ZrRhPdAl (F-43m)
functional: DFT (r2SCAN)
ħω_p (intraband, unscreened): 4.32 eV
lowest plasmon frequency: 15.33 eV
solar absorptance α_s (opaque): 47 %
VLT (10 nm film): 39 %
absorptive part ε_2 of the interband dielectric function averaged from 800 to 2500 nm: 32

Nb2Cr3Ir (P63/mmc)
functional: DFT (r2SCAN)
average Bader volume of Nb: 14.8 Å^3
average Bader volume of Cr: 12.2 Å^3
average Bader volume of Ir: 21.5 Å^3

HfRuAl5 (P4/mmm)
functional: DFT (r2SCAN)
heat of formation: -0.53 eV/atom

La2Pd6As (R-3m)
functional: DFT (r2SCAN)
La 5d contribution to N(E_F) in states per eV per La atom: 0.61
La 4f contribution to N(E_F) in states per eV per La atom: 0.071
Pd 4d contribution to N(E_F) in states per eV per Pd atom: 0.34
As 4s contribution to N(E_F) in states per eV per As atom: 0.096
As 4p contribution to N(E_F) in states per eV per As atom: 0.62

C14H10F3NO (P-1)
functional: hybrid DFT (HSE06)
calculated direct gap E_g^dir: 3.95 eV
calculated SOC-corrected band gap: 3.85 eV

Fe12Ge3As2 (R32)
functional: DFT (r2SCAN)
average QTAIM charge of Fe: 0.26 e
average QTAIM charge of Ge: -0.49 e
average QTAIM charge of As: -0.80 e

HfZr2Pt (Imm2)
functional: DFT (r2SCAN)
volume per atom: 20.1 Å^3/atom

EuCd2P2 (P-3m1)
functional: DFT (r2SCAN)
electronic density of states at the Fermi level N(E_F): 0.020 per eV per atom